{"compound": "InGaZnO₄ (amorphous, low density, 5.53 g/cm³)", "system": "O atom (bonded to 1 In and 3 Zn; 3.15 Å from the defect) at interstitial H (charge -1; as a hydroxyl; nearest metals In at 2.5 Å, Ga at 2.5 Å, Ga at 2.6 Å, Zn at 2.6 Å and In at 3.1 Å)", "method": "r2SCAN", "remark": "such values missed their lab check; a learned potential made the glass; metals trap two of the electrons, and in HSE06 such forms are almost never as stable as charge +1; includes a lasting rearrangement of the glass", "¹⁷O QCC (C_Q) [MHz]": 2.32, "electric-field-gradient (EFG) asymmetry η": 0.63}
{"compound": "amorphous InZnO_x (In/Zn = 5/1)", "system": "O atom (bonded to 3 In; 3.26 Å from the defect) at interstitial H (charge -1; as H on metal; nearest metals In at 1.9 Å, In at 1.9 Å, In at 2.1 Å, In at 3.0 Å and In at 3.2 Å)", "method": "LAK on r²SCAN geometries", "remark": "such values missed their lab check; a learned potential made the glass; usually not the lowest form at this charge", "¹⁷O QCC (C_Q) [MHz]": 4.75}
{"compound": "amorphous InZnO_x (In/Zn = 2/1)", "system": "O atom (of a hydroxyl; neighbours Zn at 2.04 Å (which has 4 O), In at 2.21 Å (6 O), In at 2.27 Å (5 O); H at 0.981 Å; 0.98 Å from the defect) at interstitial H (charge +1; as a hydroxyl; nearest metals Zn at 2.4 Å, Zn at 2.5 Å, In at 2.6 Å, In at 2.7 Å and In at 2.9 Å)", "method": "HSE06 on r²SCAN geometries", "remark": "such values missed their lab check; a learned potential made the glass", "¹⁷O QCC (C_Q) [MHz]": -5.33, "electric-field-gradient (EFG) asymmetry η": 0.09}
{"compound": "amorphous InGaZnO_x (In/Ga/Zn molar ratio 1/3/2)", "system": "O atom (bonded to 1 In and 2 Ga; 2.60 Å from the defect) at interstitial H (charge -1; as H on metal; nearest metals In at 1.7 Å, Zn at 1.9 Å, Ga at 2.3 Å, Ga at 2.9 Å and In at 3.3 Å)", "method": "LAK on r²SCAN geometries", "remark": "such values missed their lab check; a learned potential made the glass; usually not the lowest form at this charge", "¹⁷O QCC (C_Q) [MHz]": 5.30}
{"compound": "amorphous In-Ga oxide (In:Ga = 3:1)", "system": "O atom (bonded to 2 In and 1 Ga; 3.68 Å from the defect) at interstitial H (charge -1; as a hydroxyl; nearest metals In at 2.6 Å, In at 2.6 Å, In at 2.6 Å, In at 2.8 Å and In at 3.1 Å)", "method": "r2SCAN", "remark": "such values missed their lab check; a learned potential made the glass; it may ionize in a larger cell; metals trap two of the electrons, and in HSE06 such forms are almost never as stable as charge +1; includes a lasting rearrangement of the glass", "¹⁷O QCC (C_Q) [MHz]": 4.76, "electric-field-gradient (EFG) asymmetry η": 0.11}
{"compound": "amorphous InZnO_x (In/Zn = 1/1)", "system": "O atom (bonded to 4 In; 2.85 Å from the defect) at interstitial H (charge +1; as a hydroxyl; nearest metals In at 2.3 Å, Zn at 2.5 Å, In at 2.6 Å, In at 2.6 Å and In at 2.9 Å)", "method": "LAK on r²SCAN geometries", "remark": "such values missed their lab check; a learned potential made the glass", "¹⁷O QCC (C_Q) [MHz]": -1.55}
{"compound": "amorphous InGaZnO_x (In/Ga/Zn molar ratio 4/1/1)", "system": "O atom (bonded to 2 In and 1 Ga; to 2 In, 1 Ga and 1 Zn without the defect; 2.61 Å from the defect) at an O vacancy holding one H (charge -1; as H on metal; the missing O was bonded to 2 In, 1 Ga and 1 Zn; nearest metals Zn at 1.8 Å, In at 1.8 Å, Zn at 2.5 Å, In at 2.7 Å and In at 3.5 Å)", "method": "r2SCAN", "remark": "such values missed their lab check; a learned potential made the glass; it may ionize in a larger cell; metals trap two of the electrons, and in HSE06 such forms are almost never as stable as charge +1", "¹⁷O QCC (C_Q) [MHz]": 4.85, "electric-field-gradient (EFG) asymmetry η": 0.74}
{"compound": "amorphous InGaO_x (In/Ga = 1/2)", "system": "O atom (bonded to 1 In and 2 Ga; to 1 In and 3 Ga without the defect; 2.09 Å from the defect) at an O vacancy (charge +2; the missing O was bonded to 1 In and 2 Ga; nearest metals Ga at 2.1 Å, In at 2.1 Å, Ga at 2.2 Å, Ga at 2.6 Å and Ga at 3.4 Å)", "method": "r2SCAN", "remark": "such values missed their lab check; a learned potential made the glass; includes a lasting rearrangement of the glass", "¹⁷O QCC (C_Q) [MHz]": 5.73, "electric-field-gradient (EFG) asymmetry η": 0.40}
{"compound": "amorphous InGaZnO_x (In/Ga/Zn molar ratio 2/1/1)", "system": "O atom (bonded to 1 In, 1 Ga and 2 Zn at 1.87 to 2.09 Å), quenched sample no. 4, free of defects", "method": "r2SCAN", "remark": "such values missed their lab check; a learned potential made the glass", "¹⁷O QCC (C_Q) [MHz]": 3.69, "electric-field-gradient (EFG) asymmetry η": 0.26}
{"compound": "amorphous InGaZnO_x (In/Ga/Zn molar ratio 1/1/4)", "system": "O atom (bonded to 1 In and 3 Zn at 1.85 to 2.20 Å), quenched sample no. 2, free of defects", "method": "HSE06 on r²SCAN geometries", "remark": "such values missed their lab check; a learned potential made the glass", "¹⁷O QCC (C_Q) [MHz]": 1.90}
{"compound": "amorphous InGaZnO_x (In/Ga/Zn molar ratio 10/1/1)", "system": "O atom (bonded to 4 In; 2.90 Å from the defect) at interstitial H (charge -1; as a hydroxyl; nearest metals Zn at 2.5 Å, In at 2.6 Å, In at 2.7 Å, In at 3.4 Å and In at 3.6 Å)", "method": "HSE06 on r²SCAN geometries", "remark": "such values missed their lab check; a learned potential made the glass; it may ionize in a larger cell; metals trap two of the electrons, and in HSE06 such forms are almost never as stable as charge +1; includes a lasting rearrangement of the glass", "¹⁷O QCC (C_Q) [MHz]": 1.79}
{"compound": "amorphous InGaZnO_x (In/Ga/Zn molar ratio 2/2/1)", "system": "O atom (bonded to 2 In and 2 Ga at 1.88 to 2.54 Å), quenched sample no. 8, free of defects", "method": "LAK on r²SCAN geometries", "remark": "such values missed their lab check; a learned potential made the glass", "¹⁷O QCC (C_Q) [MHz]": 4.02}
{"compound": "amorphous InGaZnO_x (In/Ga/Zn molar ratio 4/2/3)", "system": "O atom (bonded to 2 In and 1 Ga; 2.89 Å from the defect) at an O vacancy holding two H (charge +2; as one H on metal and a hydroxyl; the missing O was bonded to 3 In; nearest metals In at 2.1 Å, In at 2.5 Å, Zn at 2.8 Å, In at 2.9 Å and Zn at 3.4 Å)", "method": "HSE06 on r²SCAN geometries", "remark": "such values missed their lab check; a learned potential made the glass", "¹⁷O QCC (C_Q) [MHz]": 5.39}
{"compound": "amorphous InGaZnO_x (In/Ga/Zn molar ratio 1/4/1)", "system": "O atom (bonded to 2 Ga and 1 Zn at 1.80 to 1.99 Å), quenched sample no. 1, free of defects", "method": "r2SCAN", "remark": "such values missed their lab check; a learned potential made the glass", "¹⁷O QCC (C_Q) [MHz]": 4.78, "electric-field-gradient (EFG) asymmetry η": 0.67}
{"compound": "amorphous InGaZnO_x (In/Ga/Zn molar ratio 3/1/2)", "system": "O atom (bonded to 1 Ga and 3 Zn at 1.84 to 2.16 Å), quenched sample no. 4, free of defects", "method": "HSE06 on r²SCAN geometries", "remark": "such values missed their lab check; a learned potential made the glass", "¹⁷O QCC (C_Q) [MHz]": -3.83}
{"compound": "amorphous InGaO_x (In/Ga = 1/1)", "system": "O atom (bonded to 2 In and 1 Ga; 3.82 Å from the defect) at interstitial H (charge -1; as a hydroxyl; nearest metals Ga at 2.5 Å, Ga at 2.5 Å, Ga at 2.5 Å, In at 2.5 Å and Ga at 3.1 Å)", "method": "r2SCAN", "remark": "such values missed their lab check; a learned potential made the glass; metals trap two of the electrons, and in HSE06 such forms are almost never as stable as charge +1; includes a lasting rearrangement of the glass", "¹⁷O QCC (C_Q) [MHz]": 5.91, "electric-field-gradient (EFG) asymmetry η": 0.33}
{"compound": "amorphous Ga-Zn oxide (Ga:Zn = 2:1)", "system": "O atom (bonded to 2 Ga and 1 Zn at 1.87 to 2.08 Å) (the lower in coupling of 2 such), defect-free, quenched sample 1", "method": "r²SCAN with semicore states", "remark": "such values missed their lab check; a learned potential made the glass", "¹⁷O QCC (C_Q) [MHz]": 3.71}
{"compound": "amorphous-phase Ga₂O₃", "system": "O atom (bonded to 3 Ga; 3.68 Å from the defect) at interstitial H (charge +1; as a hydroxyl; nearest metals Ga at 2.4 Å, Ga at 2.5 Å, Ga at 3.0 Å, Ga at 3.3 Å and Ga at 3.4 Å)", "method": "HSE06 on r²SCAN geometries", "remark": "such values missed their lab check; a learned potential made the glass", "¹⁷O QCC (C_Q) [MHz]": 5.78}